Simulation summary

Formula  Space group  Case  Theory  Remark  Result  experiment
V₃Si₂O₈  Pc  -  Boltzmann equation in r2SCAN+U  without scattering by spins  κ_lat anisotropy ratio (max/min) at room temperature from BTE calculations using r2SCAN with a Hubbard U correction 1.04; κ_lat along the lowest-conductivity axis (T = 300 K, BTE, r²SCAN+U) 14.40 W m⁻¹ K⁻¹; mean phonon thermal conductivity κph at room temperature calculated using r2SCAN with a Hubbard U correction 14.64 W m⁻¹ K⁻¹  -
CrSi2-type niobium digermanide  -  -  r²SCAN  -  theoretical density 8.15 g cm⁻³; energy relative to competing phases -35 meV/atom; cohesive energy (E_coh) 5.05 eV per atom; electronic density of states at the Fermi level N(EF) 0.46 per eV per atom  density = 8.295 g/cm³ (CrSi2 type, X-ray density)
V₂CuBaO₇  Pnma  -  r2SCAN+U  -  incompressibility 82 GPa  -
Cd₂GeS₄  I4̄2m  -  ensemble Monte Carlo (on r2SCAN's valleys corrected by HSE06)  -  relative decrease in electron velocity between the peak-velocity field and twice that field 33 %; electron peak velocity v_peak 1.51 10⁷ cm/s; applied field needed to bring electrons to 90% of their highest drift velocity 71 kV/cm; Monte Carlo electron mobility along the field 230 cm2/V·s; field strength at which the electron drift velocity vd peaks 93 kV/cm; average energy per electron in an electric field of 20 kV/cm 0.045 eV  -
CoPSe  Pbca  -  HSE06 with spin-orbit coupling where it matters, averaged at 300 K  -  average hole effective mass (HSE06) 0.45 m0  -
InCu₂Ho  Fm3̄m  -  r2SCAN with the coupling to phonons  -  γ (r2SCAN) 4.32 mJ/(mol K²)  -
BiSbTeSe₂  R3m  -  r2SCAN+rVV10  -  mean atomic volume 30.1 Å³/atom  -
Ti4GaC3  P63/mmc  -  r2SCAN, at 300 K with vibrations  -  vibrationally corrected r²SCAN volume at room temperature 12.02 Å³/atom  -
cubic perovskite strontium chromite  -  double counting: following, bands: pbesol, kelvin: 600  PBEsol+DMFT at 600 K  -  relative resistivity variation (assumed scattering rate 1/τ → 0.1/τ) 24 %; S²σ (paramagnetic, DMFT, T = 600 K) 4.7 μW/(cm K²); κel (DMFT, PM phase, T = 600 K) 4.0 W m⁻¹ K⁻¹  -
InLa₂Te  R3̄m  -  r²SCAN  -  mean atomic volume 35.1 Å³/atom  -
Si₂Te  Cmcm  -  vdW-DF-cx  -  theoretical density 4.02 g cm⁻³; energy relative to competing phases 43 meV/atom; electronic density of states at the Fermi level N(EF) 0.19 per eV per atom  -
scandium sulfate  R3̄  -  r²SCAN  -  incompressibility 33 GPa  -